Formula; Space group; System; Functional; Lattice thermal conductivity along the a axis [W/m·K]; Phonon thermal conductivity along b [W/m·K]; Lattice thermal conductivity along the c axis [W/m·K]
As2 Mg1 O8 Sn1; C2/m, no. 12; evaluated at temperature T = 300 K; r2SCAN; 8.3; 12; 6.6